Calculated properties

1. HgZn5S4Se2 (Cm, No. 8): SevenNet-0+D3(BJ) (machine-learned potential) atomic volume 21.5 Å³/atom